Computed values

Formula  Space group  Theory  Volume per atom [Å^3/atom]
CoRh3Sn8  P422, tetragonal  MACE-MPA-0 (machine-learned potential)  19.8